DFT results

r2SCAN+rVV10 gives the ligand transfer F* + CH3OH → OCH3* + HF, which hands OCH3 to a top Ga atom (originally bonded to 3 F and 2 O) on (010) surface of fluorinated β-Ga₂O₃, 11.6 F atoms/nm² (surface unit cell of 1.37 nm²) (remark: the surface is metastable, as it has a lower form) an O-Ga separation at the saddle point (bond formed in the reaction) of 1.93 Å, a H-F separation at the saddle point (bond formed in the reaction) of 0.94 Å, a H-O separation at the saddle point (bond broken in the reaction) of 2.00 Å, a F-Ga distance at the transition state, a bond that the reaction breaks, shorter of two of 2.11 Å, a F-Ga interatomic distance at the saddle point, longer of two bonds the reaction breaks of 4.30 Å and a lower bound on ν‡, the imaginary frequency at the saddle point of 92 1/cm.